{"formula": "In3TeSeS2", "sg": "P-1", "case": "P-1 order with 60% unlike pairs", "xc": "LDA", "remark": "doubtful: it includes the strain energy of another functional's geometry", "total energy with respect to the P-1 configuration with 80% unlike-atom pairs [meV/atom]": 2.290}